[TM] VRbCl6 (C2/m): calculated band gap = 0.81 eV
[r2SCAN] ordered AlP0.8As0.2 (I-4m2): formation energy = -0.72 eV per atom
[PBEsol] GaCuNaBO4 (I-4): formation energy = -1.71 eV per atom
[PBEsol] In5PdSc (P4/mmm): elastic constant C33 = 120.3 GPa, elastic constant C44 = 23.29 GPa, Poisson's ratio (Hill average) = 0.333, longitudinal speed of sound in a polycrystal = 3.772 km/s, transverse speed of sound in a polycrystal = 1.887 km/s, elastic Debye temperature = 225.6 K